We ran r²SCAN on Hf2ZrWSi4 (hafnium zirconium tungsten silicide) (Pmmm) (external pressure of 12 GPa) and found that its mean atomic volume is 15.5 A^3/atom.

We ran r²SCAN on SnSi4C5 (P3m1) and found that its mean atomic volume is 11.4 A^3/atom.

When BNiSi2Ti5 (Amm2) ((001) in-plane biaxial strain of +2%) is calculated with WC, the mean atomic volume is 13.9 A^3/atom.

When CdZn2O3 (cadmium zinc oxide) (C2) is calculated with GGA-PBEsol, the mean atomic volume is 13.2 A^3/atom.